First-principles data

DFT (r2SCAN) run on V6FeAl (space group Pm-3), (201) surface finished: vacuum work function = 4.19 eV
DFT (r2SCAN) run on Cu2MnGeSe4 (space group Pmn21) finished: mean atomic volume = 22.3 A^3/atom
r²SCAN+rVV10 run on Yb2InGe2 (space group P4/mbm) finished: G-modulus = 44 GPa, elastic modulus (E) = 108 GPa
DFT (r2SCAN) run on Sr2ScO3 (space group Immm) finished: ρ = 5.06 g cm⁻³, E_compound − E_competing phases = 211 meV atom⁻¹, cohesive energy (E_coh) = 5.60 eV atom⁻¹, total density of states (TDOS) at EF = 0.27 per eV per atom
DFT (PBEsol) run on (0001) Zr5NiSn3 surface (space group P63/mcm), spin-unpolarized finished: vacuum work function = 3.59 eV
DFT (r2SCAN) run on AgUF6 (space group P42/mcm) finished: mean atomic volume = 15.9 A^3/atom
RPBE run on ScPd2Sn2 (space group Pmmn) (remark: −0.16 eV and +0.20 eV on other faces) finished: energy of hydrogen adsorption with the revised Perdew–Burke–Ernzerhof (RPBE) functional = -0.33 eV
r²SCAN, against HSE06's band edges run on calcium-ferrite-type CaGa2O4, K on the Ca site finished: acceptor CTL w.r.t. VBM = 1.16 eV, deepest defect transition level, from the nearer of the VBM and CBM = 1.16 eV
DFT (r2SCAN) run on Mn2SbTe (space group P-6m2) (remark: the magnetic order is undecided) finished: largest local moment = 4.21 μ_B, magnetization = 0.00 T, abs(P(EF)) = 0.00 %, E(lowest non-FM order) − E(FM) = -2 meV per magnetic atom
r²SCAN+rVV10 run on Bi23AuTe24Se24 (space group Cm) finished: mean atomic volume = 31.9 A^3/atom
r²SCAN+rVV10 run on TcIr8 (space group I4/mmm) finished: elongation of the equilibrium crystal shape = 1.03, flatness of the Wulff construction = 1, fraction of the Wulff shape covered by the predominant {hkl} family = 58 %, area-weighted mean surface energy from the Wulff construction = 3.29 J m-2, formation energy of a 5 nm nanoparticle = 0.265 eV atom⁻¹, particle sphericity from the Wulff construction = 0.94
r²SCAN+D4 run on (010) Ag3CuTa8F48 surface (space group P-1) finished: γ_surf = 0.16 J m-2